Mg<sub>2</sub>ScZn<sub>6</sub> (space group P6/mmm, no. 191), same cell size and shape as Mg<sub>2</sub>TiZn<sub>6</sub> | DFT (r2SCAN) | room-temperature resistivity: 20.2 uOhm cm
alpha-Bi, uniaxial strain ∥ [1-100]: +3% | BEEF-vdW (remark: without LO-TO splitting) | highest Γ-point phonon frequency: 104 cm^-1 [experimental value: unstrained Bi (A7, R-3m): highest zone-centre phonon = 2.9 THz (A1g mode, pump-probe coherent phonon)]
Co<sub>5</sub>IrNb<sub>2</sub> (space group Amm2, no. 38) | DFT (PBEsol) | room-temperature resistivity: 14.1 uOhm cm
Cu<sub>2</sub>HgSe<sub>2</sub>Te<sub>2</sub>Zr (space group Fmm2, no. 42), biaxial ε<sub>∥</sub> = +2%, (100) plane | DFT (r2SCAN) (remark: without LO-TO splitting) | highest Γ-point phonon frequency: 246 cm^-1